Computed values

Task: estimate the PBEsol ΔSCF on r²SCAN+rVV10 geometries result for a surface Ti atom (bonded to 5 O, and to O of the adsorbate; 1.6 Å below the adsorbate-free surface's top heavy atom) beside the adsorbed product of the step OH* + HCOOH → O2CH* + H2O on OH-terminated anatase TiO₂(001) (4.7 terminal OH nm⁻²) (adsorbed at an areal density of 0.78/nm²) (remark: the real surface's full reconstruction is left out; the product may have lower forms; less sure for a transition metal in a compound).
Answer: titanium 2p3/2 core-electron binding energy shift (ΔCEBE) from the same level in the substrate 0.13 eV

Q: What does r²SCAN ΔSCF on r²SCAN+rVV10 geometries give for a Ti atom (in Cl3Ti; bonded to 3 Cl, and to 3 Pd of the surface) of the adsorbed product of the step TiCl4 → TiCl3* + Cl* on bare Pd(111) (coverage 0.95 per nm²) (remark: not checked against measurements; the product may have lower forms; less sure for a transition metal in a compound)?
A: The Ti 2p3/2 BE shift from Ti with 4 bonded Cl neighbors in TiCl₄ vapor (WF of the adsorbate-free surface added) is -4.39 eV, the titanium 2p3/2 chemical shift (initial-state part, relative to titanium bonded to 4 Cl in TiCl₄ vapour, after adding the work function of the surface without adsorbates) is -0.95 eV and the final-state (FS) term of the Ti 2p3/2 CLS (ref. Ti bound to 4 Cl in TiCl₄ gas, adsorbate-free surface WF added) is -3.44 eV.

Task: estimate the r²SCAN ΔSCF on r²SCAN+rVV10 geometries result for a Ti atom (bonded to 4 O) of intact adsorbed Ti(OiPr)4 on bare Mo(110) slab (adsorbed at an areal density of 0.65/nm²) (remark: not checked against measurements; less sure for a transition metal in a compound).
Answer: core-level Ti 2p3/2 binding-energy shift (relative to Ti bonded to 4 O in gaseous Ti(OiPr)4, after adding the adsorbate-free surface's work function) -2.16 eV, initial-state part of the Ti 2p3/2 shift (relative to Ti bonded to 4 O in gaseous Ti(OiPr)4, after adding the adsorbate-free surface's work function) 1.40 eV and final-state (screening) part of the Ti 2p3/2 shift (relative to Ti bonded to 4 O in gaseous Ti(OiPr)4, after adding the adsorbate-free surface's work function) -3.56 eV

Q: What does PBEsol ΔSCF on r²SCAN+rVV10 geometries give for a surface Ti atom (bonded to 7 Si, and to N of the adsorbate; 0.3 Å above the adsorbate-free surface's top heavy atom) beside intact adsorbed W(NtBu)2(NMe2)2 on bare, unpassivated (001) surface of the C54 polymorph of TiSi₂ (adsorbed at an areal density of 0.64/nm²) (remark: its lab check passed, but had no case like this; the thin slab distorts; the surface is metastable, as it has a lower form; partly dissociated, with a bond stretched by over 18%; a bond of the surface opens)?
A: The titanium 2p3/2 core-electron binding energy shift (ΔCEBE) from the same level in the substrate is 0.73 eV.

Task: estimate the PBEsol ΔSCF on r²SCAN+rVV10 geometries result for a Ti atom (in Cl3Ti; bonded to 3 Cl, and to N and Ti of the surface) of the adsorbed product of the step TiCl4 → TiCl3* + Cl* on bare TiN(100) (coverage 0.86 per nm²) (remark: not checked against measurements; not fully relaxed in its magnetic state; the product may have lower forms; less sure for a transition metal in a compound).
Answer: Ti 2p3/2 BE shift from Ti with 4 bonded Cl neighbors in TiCl₄ vapor (WF of the adsorbate-free surface added) -7.40 eV

Q: What does HSE06 ΔSCF on r²SCAN+rVV10 geometries give for a Ti atom (bonded to 4 Br, and to 3 O of the surface) of intact adsorbed TiBr4 on bare α-Al₂O₃ (0001) substrate (adsorbed at an areal density of 0.73/nm²) (remark: not checked against measurements; partly dissociated, with a bond stretched by over 18%; less sure, as electrons probably drifted into a level that the hole pulls down; less sure for a transition metal in a compound)?
A: The titanium 2p3/2 core-electron binding energy shift (ΔCEBE) from Ti bonded to 4 Br in gaseous TiBr₄ is -0.80 eV.

Task: estimate the r²SCAN ΔSCF on r²SCAN+rVV10 geometries result for a Ti atom (bonded to 4 I, and to O and 2 Ir of the surface) of intact adsorbed TiI4 on Ir(111)-(2×2) with 0.25 ML of O in fcc sites (adsorbed at an areal density of 0.98/nm²) (remark: not checked against measurements; at best metastable, as a reacted form is lower; a bond of the surface opens; less sure for a transition metal in a compound).
Answer: core-level Ti 2p3/2 binding-energy shift (relative to Ti bonded to 4 I in gaseous titanium tetraiodide, after adding the adsorbate-free surface's work function) -2.64 eV, initial-state part of the Ti 2p3/2 shift (relative to Ti bonded to 4 I in gaseous titanium tetraiodide, after adding the adsorbate-free surface's work function) -0.37 eV and final-state (screening) part of the Ti 2p3/2 shift (relative to Ti bonded to 4 I in gaseous titanium tetraiodide, after adding the adsorbate-free surface's work function) -2.27 eV